Computed values

When Sc2Co5InB2 (P4/mbm) is calculated with r2SCAN, the Sc 3d projected DOS at the Fermi level (states/eV per Sc atom) is 0.34, the Co 3d projected DOS at the Fermi level (states/eV per Co atom) is 0.32, the In 5s projected DOS at the Fermi level (states/eV per In atom) is 0.008, the In 5p projected DOS at the Fermi level (states/eV per In atom) is 0.079 and the B 2p projected DOS at the Fermi level (states/eV per B atom) is 0.14.

We ran r2SCAN on HoPd3S4 (Pm-3n) and found that its plasma frequency is 2.48 eV, its root-mean-square Fermi velocity is 2.96 ×10⁵ m/s and its ρ_0 × λ is 27.9 ×10⁻¹⁶ Ω m².

We ran HSE06 on ErBi2O4Cl (P4/mmm) (remark: 4f levels left out) and found that its theoretical E_g (direct) is 2.79 eV, its theoretical band gap with SOC is 2.29 eV and its theoretical minimum direct band gap with spin-orbit coupling is 2.64 eV.

When MnPt2Cu (P4/mmm) is calculated with r2SCAN, the ε_2 at 3 eV excluding the intraband (Drude) term is 16 and the ε_2 at 5 eV excluding the intraband (Drude) term is 5.7.

When SrAuVTe3 (P2_1/m) is calculated with r2SCAN+rVV10, the product of resistivity and electron mean free path along the least favourable axis is 103 ×10⁻¹⁶ Ω m² and the transport spin polarisation is 58 %.

We ran r2SCAN+rVV10 on Sr3O2Cl2 (C2/m) and found that its theoretical energy band gap is 3.34 eV.

When C5H13ClN2O (P2_1) is calculated with r2SCAN+rVV10, the ΔH_f is -0.39 eV atom⁻¹.

We ran r2SCAN on Pt6GaSn (P4/mmm) and found that its ΔH_f is -0.43 eV atom⁻¹.

We ran r2SCAN on Sr3Pd4In2 (C2/m) and found that its R(450 nm) is 45 %, its R(550 nm) is 55 %, its R(633 nm) is 59 % and its R(650 nm) is 60 %.

We ran r2SCAN on SrPtAg (P2_1/c) and found that its mean Bader effective charge Q_B of Sr is 1.38 e, its mean Bader effective charge Q_B of Pt is -1.09 e and its mean Bader effective charge Q_B of Ag is -0.29 e.

We ran r2SCAN on Ag3ScF6 (P6_322) and found that its minimum scandium–fluorine bond distance d_min is 2.02 Å and its minimum silver–fluorine bond distance d_min is 2.34 Å.

When Cs2SrCrI6 (C2/m) is calculated with r2SCAN+U+rVV10, the ΔH_f is -1.47 eV atom⁻¹.

We ran r2SCAN on AuInS2 (P6_3/mmc) and found that its electron effective mass m* is 0.22 m₀.

We ran r2SCAN+rVV10 on CsCd3Br7 (C2/m) and found that its V/N is 30.5 A^3/atom.

When CrPd3 (I4/mmm) is calculated with r2SCAN, the ε_2 at 3 eV excluding the intraband (Drude) term is 11 and the ε_2 at 5 eV excluding the intraband (Drude) term is 6.7.

When K5H3Cl2 (C2/m) is calculated with r2SCAN, the r2SCAN E_g w/o SOC is 3.94 eV.